First-principles data

GaAuZr (space group P63mc, No. 186) was studied in r2SCAN, where its K0 equals 131 GPa.
Within r2SCAN, KAuN12 (space group C2/c, No. 15) is found to have a K0 of 15 GPa.
C7H7N3O2S (space group P-1, No. 2) was studied in r2SCAN+rVV10, where its K0 equals 15 GPa.
BaO6 (space group C2/c, No. 15) was studied in r2SCAN, where its K0 equals 25 GPa.